First-principles data

Fe2AsCl in R3m, #160
functional: MACE-MPA-0 (machine-learned potential)
formation enthalpy: 0.09 eV per atom